First-principles data

We ran r2SCAN on BAs (space group F-43m) (in shear on (001) along [110], other stresses relaxed) and found that its strain perpendicular to the slip plane at a shear strain of 28% is 6.5 %.

We ran PBEsol on Ni (space group Fm-3m) (fully relaxed (110)[001] shear deformation) (remark: past the first instability in PBEsol) and found that its strain perpendicular to the slip plane at a shear strain of 32.4% is -1.1 %, its strain perpendicular to the slip plane at a shear strain of 33.2% is -1.7 % and its strain perpendicular to the slip plane at a shear strain of 35% is -3.7 %.